* amorphous InGaZnO4 of low density (5.24 g/cm³), O atom (bonded to 1 Ga and 2 Zn at 1.80 to 1.95 Å), defect-free, quenched sample 3: DFT (r2SCAN) (remark: such values missed their lab check; a learned potential made the glass; the sign means little, as η is near 1) electric quadrupole coupling constant C_Q of the O-17 nucleus -3.62 MHz, ηQ 0.97
* a-In–Ga–Zn–O with cation ratio In:Ga:Zn = 1:3:2, O atom (bonded to 1 In, 1 Ga and 1 Zn; 2.99 Å from the defect) at interstitial H (charge -1; as a hydroxyl; nearest metals Zn at 2.6 Å, Ga at 2.6 Å, Ga at 2.7 Å, In at 3.3 Å and In at 3.3 Å): HSE06 on r²SCAN geometries (remark: such values missed their lab check; a learned potential made the glass; metals trap two of the electrons, and in HSE06 such forms are almost never as stable as charge +1) electric quadrupole coupling constant C_Q of the O-17 nucleus 4.44 MHz
* a-In–Ga–Zn–O with cation ratio In:Ga:Zn = 1:3:6, O atom (neighbours Zn at 1.90 Å (which has 4 O), Zn at 1.91 Å (4 O), In at 2.00 Å (4 O); 3.73 Å from the defect) at an O vacancy (charge +2; the missing O was bonded to 1 Ga and 2 Zn; nearest metals Ga at 1.8 Å, Zn at 2.6 Å, Zn at 3.0 Å, Zn at 3.3 Å and Zn at 3.5 Å): HSE06 on r²SCAN geometries (remark: such values missed their lab check; a learned potential made the glass; includes a lasting rearrangement of the glass) electric quadrupole coupling constant C_Q of the O-17 nucleus 5.85 MHz, ηQ 0.48
* a-In–Ga–Zn–O with cation ratio In:Ga:Zn = 5:1:3, O atom (bonded to 4 In; to 3 In and 1 Zn without the defect; 3.95 Å from the defect) at interstitial H (charge +1; as a hydroxyl; nearest metals Zn at 2.4 Å, In at 2.7 Å, In at 2.9 Å, In at 2.9 Å and In at 2.9 Å): LAK on r²SCAN geometries (remark: such values missed their lab check; a learned potential made the glass; includes a lasting rearrangement of the glass) electric quadrupole coupling constant C_Q of the O-17 nucleus 2.20 MHz
* amorphous In-Ga oxide (In:Ga = 3:1), O atom (bonded to 1 In and 2 Ga at 1.90 to 2.12 Å), defect-free, quenched sample 1: LAK on r²SCAN geometries (remark: such values missed their lab check; a learned potential made the glass) electric quadrupole coupling constant C_Q of the O-17 nucleus 4.43 MHz
* a-In–Ga–Zn–O with cation ratio In:Ga:Zn = 1:1:2, O atom (bonded to 3 Zn; 2.76 Å from the defect) at interstitial H (charge +1; as a hydroxyl; nearest metals Zn at 2.3 Å, In at 2.5 Å, Zn at 2.6 Å, In at 2.7 Å and Zn at 3.2 Å): LAK on r²SCAN geometries (remark: such values missed their lab check; a learned potential made the glass) electric quadrupole coupling constant C_Q of the O-17 nucleus 3.72 MHz
* amorphous indium zinc oxide with an atomic In:Zn ratio of 1:3, O atom (bonded to 1 In and 3 Zn; 3.05 Å from the defect) at an O vacancy (charge +2; the missing O was bonded to 1 In and 3 Zn; nearest metals Zn at 1.9 Å, In at 2.6 Å, Zn at 2.7 Å, Zn at 2.7 Å and Zn at 3.1 Å): LAK on r²SCAN geometries (remark: such values missed their lab check; a learned potential made the glass) electric quadrupole coupling constant C_Q of the O-17 nucleus -2.13 MHz
* amorphous-phase Ga2O3, O atom (bonded to 3 Ga; 3.73 Å from the defect) at an O vacancy (charge +2; the missing O was bonded to 3 Ga; nearest metals Ga at 2.0 Å, Ga at 2.1 Å, Ga at 2.7 Å, Ga at 3.0 Å and Ga at 3.0 Å): LAK on r²SCAN geometries (remark: such values missed their lab check; a learned potential made the glass) electric quadrupole coupling constant C_Q of the O-17 nucleus -5.19 MHz
* a-In–Ga–Zn–O with cation ratio In:Ga:Zn = 2:1:1, O atom (bonded to 2 In and 1 Ga; 3.16 Å from the defect) at an O vacancy (charge 0; the missing O was bonded to 1 In, 1 Ga and 1 Zn; nearest metals Ga at 1.5 Å, In at 1.7 Å, Zn at 2.0 Å, Ga at 3.1 Å and Zn at 3.5 Å): DFT (r2SCAN) (remark: such values missed their lab check; a learned potential made the glass) electric quadrupole coupling constant C_Q of the O-17 nucleus 4.56 MHz, ηQ 0.76
* amorphous indium zinc oxide with an atomic In:Zn ratio of 1:1, O atom (bonded to 2 In and 2 Zn; 3.37 Å from the defect) at interstitial H (charge -1; as H on metal; nearest metals In at 2.0 Å, In at 2.0 Å, Zn at 2.8 Å, In at 2.9 Å and In at 3.8 Å): DFT (r2SCAN) (remark: such values missed their lab check; a learned potential made the glass; usually not the lowest form at this charge) electric quadrupole coupling constant C_Q of the O-17 nucleus -2.79 MHz, ηQ 0.81
* a-In–Ga–Zn–O with cation ratio In:Ga:Zn = 3:2:1, O atom (bonded to 3 In; to 4 In without the defect; 3.38 Å from the defect) at an O vacancy holding one H (charge -1; as H on metal; the missing O was bonded to 2 In and 2 Ga; nearest metals In at 2.0 Å, In at 2.3 Å, Ga at 2.3 Å, Ga at 2.3 Å and In at 2.9 Å): HSE06 on r²SCAN geometries (remark: such values missed their lab check; a learned potential made the glass; it may ionize in a larger cell; metals trap two of the electrons, and in HSE06 such forms are almost never as stable as charge +1) electric quadrupole coupling constant C_Q of the O-17 nucleus 4.37 MHz
* amorphous In-Ga-Zn oxide (In:Ga:Zn = 2:1:2), O atom (bonded to 2 In, 1 Ga and 1 Zn; 3.37 Å from the defect) at an O vacancy (charge 0; the missing O was bonded to 3 In and 1 Ga; nearest metals Ga at 1.8 Å, In at 2.0 Å, In at 2.4 Å, In at 2.5 Å and Ga at 3.5 Å): DFT (r2SCAN) (remark: such values missed their lab check; a learned potential made the glass) electric quadrupole coupling constant C_Q of the O-17 nucleus 2.20 MHz, ηQ 0.83
* amorphous In-Ga-Zn oxide (In:Ga:Zn = 3:1:2), O atom (bonded to 3 In and 1 Zn at 2.04 to 2.41 Å), defect-free, quenched sample 4: r²SCAN with semicore states (remark: such values missed their lab check; a learned potential made the glass) electric quadrupole coupling constant C_Q of the O-17 nucleus 3.22 MHz
* a-In–Ga–Zn–O with cation ratio In:Ga:Zn = 2:2:1, O atom (bonded to 2 In and 1 Ga at 1.82 to 2.11 Å), sample 6, generated by quenching, no defect introduced: HSE06 on r²SCAN geometries (remark: such values missed their lab check; a learned potential made the glass) electric quadrupole coupling constant C_Q of the O-17 nucleus 5.25 MHz
* amorphous In-Ga-Zn oxide (In:Ga:Zn = 3:1:1), O atom (bonded to 1 In, 1 Ga and 2 Zn; 2.65 Å from the defect) at interstitial H (charge -1; as a hydroxyl; nearest metals Ga at 2.4 Å, Zn at 2.7 Å, Ga at 2.8 Å, Zn at 2.8 Å and Zn at 3.0 Å): LAK on r²SCAN geometries (remark: such values missed their lab check; a learned potential made the glass; it may ionize in a larger cell; metals trap two of the electrons, and in HSE06 such forms are almost never as stable as charge +1; includes a lasting rearrangement of the glass) electric quadrupole coupling constant C_Q of the O-17 nucleus 2.73 MHz
* amorphous In-Zn oxide (In:Zn = 5:1), O atom (bonded to 3 In and 1 Zn; to 2 In and 1 Zn without the defect; 3.54 Å from the defect) at an O vacancy (charge +2; the missing O was bonded to 4 In; nearest metals In at 2.3 Å, In at 2.5 Å, In at 2.6 Å, In at 2.7 Å and Zn at 3.2 Å): DFT (r2SCAN) (remark: such values missed their lab check; a learned potential made the glass) electric quadrupole coupling constant C_Q of the O-17 nucleus 3.93 MHz, ηQ 0.78